Simulation summary

compound & space group & method & G$_H$ [GPa] & E$_{Hill}$ [GPa] & frequency of the highest optical mode at Γ in the computed cell [cm^-1] & mixing energy relative to HfGa$_3$ and HfAl$_3$ in the I4/mmm structure [meV atom⁻¹] & ν$_{VRH}$ & longitudinal wave speed c$_L$ in a polycrystal [km s⁻¹] \\
\hline
Hf$_2$Al$_5$Ga & C222 & MACE-MPA-0 (machine-learned potential) & 88.06 & 210.7 & 345.1 & 4.463 & 0.197 & 5.802 \\